Computed values

[Tersoff (force field)] ordered Ge0.7Si0.3 (space group R3m): cell volume per atom = 21.8 Å3/atom
[SevenNet-0 (machine-learned potential)] AlRuLa2O6 (space group I4/m): cell volume per atom = 12.0 Å3/atom
[PET-MAD-S 1.6 (machine-learned potential)] Ta2NbWSe8 (space group P2/m): cell volume per atom = 22.1 Å3/atom
[LDA] O1-nickel dioxide (space group P-3m1), (0001) plane strained biaxially by -1.5%: cell volume per atom = 8.9 Å3/atom